First-principles data

1. BaPdP (P2_13): r²SCAN E_f -1.11 eV/atom
2. LiNdO2 (P4/mmm): r²SCAN E_f -2.87 eV/atom
3. Ba-122 (Ba122): PBE E_f -0.58 eV/atom
4. TlAuTe (P2_13): r2SCAN+rVV10 E_f -0.15 eV/atom